First-principles data

- tetragonal NiSi3P4 in I-42m: r²SCAN + spin-orbit coupling (remark: The undoped crystal's own electrons and holes change the coefficient by 10 μV/K or more up to 10¹⁹ per cm³ at 600 K and up to 10²⁰ at 900 K, and the second set's often at heavier doping and lower temperature too. Those values hang on the gap, and on giving electrons and holes the same relaxation time. r2SCAN usually makes a gap too narrow. HSE06 gives these bands a gap of 0.90 eV) undoped Seebeck coefficient at 300 K in the density-of-states scattering model 233 μV/K, undoped Seebeck coefficient at 600 K in the density-of-states scattering model 47 μV/K, undoped Seebeck coefficient at 900 K in the density-of-states scattering model -19 μV/K
- MnZrF6·5H2O in C2: r²SCAN+U+rVV10 and HSE06 high-frequency dielectric constant ε∞ 2.20, lattice contribution to the static dielectric constant 4.58, refraction index 1.48, optical anisotropy Δn 0.027, sub-gap reflectivity R 0.038, electronic part of the polarisability (αel) 14.4 Å³ per formula unit
- tetragonal Ba2Lu2O5 in P4/mmm, electron transport: HSE06 + spin-orbit coupling 900 K Seebeck coefficient when doped to 1e+18 carriers per cubic centimeter -593 μV/K, 900 K Seebeck coefficient when doped to 1e+19 carriers per cubic centimeter -396 μV/K, 900 K Seebeck coefficient when doped to 1e+20 carriers per cubic centimeter -207 μV/K, 900 K Seebeck coefficient when doped to 1e+21 carriers per cubic centimeter -73 μV/K
- orthorhombic Ag2SiSe3 in Cmc21: HSE06 + spin-orbit coupling undoped thermopower at 900 K with ∇T along a -143 μV/K, intrinsic Seebeck coefficient along the b axis at 900 K -662 μV/K, intrinsic Seebeck coefficient along the c axis at 900 K -729 μV/K
- trigonal SrZn2N2 in P-3m1, electron transport: r²SCAN + spin-orbit coupling 900 K Seebeck coefficient when doped to 1e+18 carriers per cubic centimeter -387 μV/K, 900 K Seebeck coefficient when doped to 1e+19 carriers per cubic centimeter -205 μV/K, 900 K Seebeck coefficient when doped to 1e+20 carriers per cubic centimeter -77 μV/K
- trigonal BaNbSbO6 in P-31c: r2SCAN (remark: without LO-TO splitting) highest phonon wavenumber at q = 0 (without LO–TO splitting) 716 1/cm
- orthorhombic AgBiZrS4 in Imma: r2SCAN rms displacement of Zr along the a axis at 298 K 0.094 angstrom, square root of the b-axis mean-square displacement of Zr at 298 K 0.113 angstrom, √⟨u_c²⟩ of Zr at 298 K 0.099 angstrom, rms displacement of S along the a axis at 298 K 0.099 angstrom, square root of the b-axis mean-square displacement of S at 298 K 0.108 angstrom, √⟨u_c²⟩ of S at 298 K 0.101 angstrom
- spinel Lu2MgSe4: r²SCAN+rVV10 cell volume per atom 26.5 Å^3/atom
- rhombohedral Ca4CoO6 in R-3c: r²SCAN+U specific isochoric heat capacity cv at T = 298 K 0.695 J g⁻¹ K⁻¹
- monoclinic YAg(CO3)2 in C2/c: r2SCAN rms displacement of C along the a axis at 298 K 0.095 angstrom, square root of the b-axis mean-square displacement of C at 298 K 0.104 angstrom, √⟨u_c²⟩ of C at 298 K 0.097 angstrom, rms displacement of O along the a axis at 298 K 0.120 angstrom, square root of the b-axis mean-square displacement of O at 298 K 0.144 angstrom, √⟨u_c²⟩ of O at 298 K 0.120 angstrom
- tetragonal Mg30CdZnO32 in P4/mmm: r2SCAN per-axis rms displacement of Mg atoms from equilibrium at 298 K 0.064 angstrom, per-axis rms displacement of Cd atoms from equilibrium at 298 K 0.058 angstrom, per-axis rms displacement of Zn atoms from equilibrium at 298 K 0.068 angstrom, per-axis rms displacement of O atoms from equilibrium at 298 K 0.064 angstrom
- La3AlCrS7 in P21: r2SCAN rms displacement of La along the a axis at 298 K 0.088 angstrom, square root of the b-axis mean-square displacement of La at 298 K 0.105 angstrom, √⟨u_c²⟩ of La at 298 K 0.088 angstrom, rms displacement of Al along the a axis at 298 K 0.097 angstrom, square root of the b-axis mean-square displacement of Al at 298 K 0.082 angstrom, √⟨u_c²⟩ of Al at 298 K 0.096 angstrom